Zr₂Be₂Cd (Cmmm) by r2SCAN → color coordinate L* 77, CIELAB a* (+ red, − green) 0.00, CIELAB b* 0.00, C*_ab 0.00
Sc2ZrNi4Ge2Si2 (Immm) by r2SCAN → color coordinate L* 76, CIELAB a* (+ red, − green) -3, CIELAB b* 3, C*_ab 5
NaHgSb (P6₃mc) by r2SCAN+rVV10 → color coordinate L* 77, CIELAB a* (+ red, − green) -1, CIELAB b* -4, C*_ab 4
Cr6RuSi (Pm-3) by r2SCAN → color coordinate L* 81, CIELAB a* (+ red, − green) 2, CIELAB b* 0.00, C*_ab 2
PdN₂Se (Cmcm) by r2SCAN+rVV10 → color coordinate L* 57, CIELAB a* (+ red, − green) 13, CIELAB b* 3, C*_ab 13
Mg₄Zn₂In (R-3m) by r2SCAN → color coordinate L* 93, CIELAB a* (+ red, − green) -1, CIELAB b* 2, C*_ab 3
Ni₂InSn₂ (Pmmn) by r2SCAN → color coordinate L* 82, CIELAB a* (+ red, − green) -1, CIELAB b* 13, C*_ab 13
V₇Al (Cmmm) by r2SCAN → color coordinate L* 78, CIELAB a* (+ red, − green) 3, CIELAB b* 0.00, C*_ab 3